First-principles data

bare Cu(111) surface, reaction RuO4 → RuO3* + O* at a full inhibitor layer of isopropanol (bound by iPrOH → C3H7O* + ½ H2; 3.4 per nm²), less one molecule per cell,, 10 Pa gas pressure, 1.48 nm² cell; transition-state theory on r2SCAN+rVV10 (remark: not checked against measurements; with estimated vibrations); Arrhenius activation energy at 250 °C, relative to the adsorbed state 0.71 eV; log10(A / s⁻¹) for the reaction from the adsorbed state at 250 °C 13.2; log k (base 10, k in s⁻¹) for the surface reaction from the adsorbed state at 250 °C 6.3; log10 of the back-reaction rate constant in s⁻¹ at 250 °C 9.6; log10 of forward reaction events per site per second at 250 °C, disregarding the reverse reaction 4.2
amorphous SiO$_2$ surface bearing 4.1 OH groups per nm², reaction Ru(tmm)(CO)3 → Ru(tmm)(CO)2* + CO (Ru(tmm)(CO)3 = tricarbonyl(trimethylenemethane)ruthenium) at a full inhibitor layer of (dimethylamino)dimethyl(octyl)silane (bound by SiMe2(nOct)(NMe2) + H* → SiC10H23* + C2H7N; 2.8 per nm²), less one molecule per cell,, 10 Pa gas pressure, 1.45 nm² cell; transition-state theory on r2SCAN+rVV10 (remark: not checked against measurements; an unconfirmed saddle; one patch of a glass that a learned potential made; the reference layer relaxed to a lower form; the slab has a lower form; with estimated vibrations); Arrhenius activation energy at 250 °C, relative to the adsorbed state 1.87 eV; log10(A / s⁻¹) for the reaction from the adsorbed state at 250 °C 11.9; log k (base 10, k in s⁻¹) for the surface reaction from the adsorbed state at 250 °C -6.1; log10 of the back-reaction rate constant in s⁻¹ at 250 °C 9.5; log10 of the reactive sticking probability at 250 °C -17.9
HfO$_2$ (amorphous, 6.7 surface F per nm²), reaction F* + Hf(MeCp)2Me(OMe) → OMe* + Hf(MeCp)2MeF (Hf(MeCp)2Me(OMe) = methoxo(methyl)bis(methylcyclopentadienyl)hafnium), 10 Pa gas pressure, 1.19 nm² cell; transition-state theory on optB88-vdW//r2SCAN+rVV10 (remark: r2SCAN+rVV10 missed its lab check on sticking probabilities; one patch of a glass that a learned potential made; the saddle may be that of another motion; the slab has a lower form); Arrhenius activation energy at 250 °C, relative to the adsorbed state 0.86 eV; log k (base 10, k in s⁻¹) for the surface reaction from the adsorbed state at 250 °C 4.0; log10 of the back-reaction rate constant in s⁻¹ at 250 °C 8.0; log10 of the reactive sticking probability at 250 °C 0.0
clean (100)-oriented TiN surface, reaction LaCp3 → C15H14La* + H* (by C-H scission, on the surface's metal atoms; LaCp3 = tris(cyclopentadienyl)lanthanum) at a full inhibitor layer of aniline (bound by aniline → C6H6N* + ½ H2; 4.5 per nm²), 10 Pa gas pressure, 1.78 nm² cell; transition-state theory on rev-vdW-DF2//r2SCAN+rVV10 (remark: not checked against measurements; its electronic state is in doubt; other bonds change too; with estimated vibrations); Arrhenius activation energy at 250 °C, relative to the adsorbed state 2.92 eV; log k (base 10, k in s⁻¹) for the surface reaction from the adsorbed state at 250 °C -15.4
pristine C54-TiSi$_2$(001), reaction Hf(NMe2)4 → C8H23HfN4* + H* (by C-H scission; Hf(NMe2)4 = tetrakis(dimethylamido)hafnium) at a full inhibitor layer of trimethoxy(propyl)silane (bound by Si(nPr)(OMe)3 → SiC5H13O2* + CH3O*; 1.3 per nm²), 10 Pa gas pressure, 1.57 nm² cell; transition-state theory on rev-vdW-DF2//r2SCAN+rVV10 (remark: not checked against measurements; an unconfirmed saddle; the slab has a lower form; with estimated vibrations); Arrhenius activation energy at 250 °C, relative to the adsorbed state 0.78 eV; log k (base 10, k in s⁻¹) for the surface reaction from the adsorbed state at 250 °C 0.5; log10 of the back-reaction rate constant in s⁻¹ at 250 °C 12.5; log10 of the reactive sticking probability at 250 °C -13.3
bare Mo(110) surface, reaction AlCl3 → AlCl3* (between the inhibitors) at a full inhibitor layer of butanethiol (bound by BuSH → C4H9S* + ½ H2; 5.9 per nm²), less one molecule per cell,, 10 Pa gas pressure, 1.54 nm² cell; transition-state theory on r2SCAN+rVV10 (remark: not checked against measurements; from a constrained structure, not a true saddle; the top may be a constrained point on the way into the layer; with estimated vibrations); Arrhenius activation energy at 250 °C, relative to the adsorbed state 0.48 eV; log10(A / s⁻¹) for the reaction from the adsorbed state at 250 °C 12.9; log k (base 10, k in s⁻¹) for the surface reaction from the adsorbed state at 250 °C 8.3; log10 of the back-reaction rate constant in s⁻¹ at 250 °C -7.2; log10 of the reactive sticking probability at 250 °C -4.7
bare Ru(0001) surface, reaction Ru(acac)2(CO)2 → Ru(acac)2(CO)* + CO* (Ru(acac)2(CO)2 = bis(acetylacetonato)dicarbonylruthenium) at a full inhibitor layer of bis(dimethylamino)dimethylsilane (bound by SiMe2(NMe2)2 → SiC6H17N2* + ½ H2; 1.9 per nm²), less one molecule per cell,, 10 Pa gas pressure, 1.57 nm² cell; transition-state theory on rev-vdW-DF2//r2SCAN+rVV10 (remark: not checked against measurements; with estimated vibrations); Arrhenius activation energy at 250 °C, relative to the adsorbed state 0.15 eV; log k (base 10, k in s⁻¹) for the surface reaction from the adsorbed state at 250 °C 11.6; log10 of the back-reaction rate constant in s⁻¹ at 250 °C 6.7; log10 of forward reaction events per site per second at 250 °C, disregarding the reverse reaction 4.1
bare W(110) surface, reaction HfCl4 → HfCl3* + Cl* at a full inhibitor layer of octylphosphonic acid (bound by OctPO3H2 → PC8H18O3* + ½ H2; 5.4 per nm²), 10 Pa gas pressure, 1.48 nm² cell; transition-state theory on rev-vdW-DF2//r2SCAN+rVV10 (remark: not checked against measurements; a higher saddle may lie on the way; from a constrained structure, not a true saddle; includes a rearrangement of the surface; the inhibitors move aside, over an unknown barrier; with estimated vibrations); Arrhenius activation energy at 250 °C, relative to the adsorbed state 2.38 eV; log k (base 10, k in s⁻¹) for the surface reaction from the adsorbed state at 250 °C -11.6; log10 of the reactive sticking probability at 250 °C -25.0
amorphous Si$_3$N$_4$ with 4.3×10¹⁴ cm⁻² NH$_2$ and 4.3×10¹⁴ cm⁻² NH, reaction N-H* + Ru(EtCp)2 → N-Ru(EtCp)* + EtCpH (Ru(EtCp)2 = bis(ethylcyclopentadienyl)ruthenium) at a full inhibitor layer of (3-aminopropyl)triethoxysilane (bound by APTES → SiC9H22NO3* + H*; 1.7 per nm²), 10 Pa gas pressure, 1.16 nm² cell; transition-state theory on ωB97M-V//r2SCAN+rVV10 (remark: not checked against measurements; an unconfirmed saddle; its edge-sharing tetrahedra may be unusually reactive; one patch of a glass that a learned potential made; the reference layer relaxed to a lower form; the slab has a lower form; with estimated vibrations); Arrhenius activation energy at 250 °C, relative to the adsorbed state 3.25 eV; log k (base 10, k in s⁻¹) for the surface reaction from the adsorbed state at 250 °C -18.4; log10 of the back-reaction rate constant in s⁻¹ at 250 °C 8.8; log10 of the reactive sticking probability at 250 °C -27.1
hydroxylated monoclinic ZrO2(-111), with 4.5 bridging OH per nm², carrying the product of Ru(acac)2(CO)2 → Ru(acac)(CO)2* + acac*, reaction Ru(acac)(CO)2* + H2 → RuH(CO)2* + Hacac, 10 Pa gas pressure, 1.33 nm² cell; transition-state theory on optB88-vdW//r2SCAN+rVV10 (remark: not checked against measurements; a higher saddle may lie on the way; the precursor's own reaction is doubtful); Arrhenius activation energy at 250 °C, relative to the adsorbed state 1.39 eV; log k (base 10, k in s⁻¹) for the surface reaction from the adsorbed state at 250 °C -3.1; log10 of the back-reaction rate constant in s⁻¹ at 250 °C 12.8; log10 of the reactive sticking probability at 250 °C -15.5
bare Si-Co-Si-terminated CoSi$_2$(111) surface, reaction Ru(tmm)(CO)3 → Ru(tmm)(CO)2* + CO* (Ru(tmm)(CO)3 = tricarbonyl(trimethylenemethane)ruthenium) at a full inhibitor layer of aniline (bound by aniline → C6H6N* + H*; 3.6 per nm²), 10 Pa gas pressure, 1.10 nm² cell; transition-state theory on optB88-vdW//r2SCAN+rVV10 (remark: not checked against measurements; a structure isn't fully relaxed; an upper limit; from a constrained structure, not a true saddle; the true top may be higher; with estimated vibrations); Arrhenius activation energy at 250 °C, relative to the adsorbed state 2.32 eV; log k (base 10, k in s⁻¹) for the surface reaction from the adsorbed state at 250 °C -11.7; log10 of the reactive sticking probability at 250 °C -22.9
Si(100)-2×1 fully covered by H–Si–Si–NH$_2$ dimers with the same orientation along the row, reaction Ru(dmbd)(CO)3 → Ru(dmbd)(CO)2* + CO (Ru(dmbd)(CO)3 = tricarbonyl(2,3-dimethylbutadiene)ruthenium), 10 Pa gas pressure, 1.18 nm² cell; transition-state theory on r2SCAN+rVV10 (remark: this method missed its lab check on sticking probabilities); Arrhenius activation energy at 250 °C, relative to the adsorbed state 1.63 eV; log10(A / s⁻¹) for the reaction from the adsorbed state at 250 °C 13.1; log k (base 10, k in s⁻¹) for the surface reaction from the adsorbed state at 250 °C -2.6; log10 of the back-reaction rate constant in s⁻¹ at 250 °C 8.4; log10 of the reactive sticking probability at 250 °C -15.5
θ-TaN(0001) bearing a full NH overlayer in the N sites of the following layer, reaction N-H* + Ru(EtCp)2 → N-Ru(EtCp)* + EtCpH (Ru(EtCp)2 = bis(ethylcyclopentadienyl)ruthenium), 10 Pa gas pressure, 0.89 nm² cell; transition-state theory on r2SCAN+rVV10 (remark: this method missed its lab check on sticking probabilities; a structure isn't fully relaxed; crowded by its periodic images); Arrhenius activation energy at 250 °C, relative to the adsorbed state 3.35 eV; log10(A / s⁻¹) for the reaction from the adsorbed state at 250 °C 13.8; log k (base 10, k in s⁻¹) for the surface reaction from the adsorbed state at 250 °C -18.5; log10 of the reactive sticking probability at 250 °C -26.9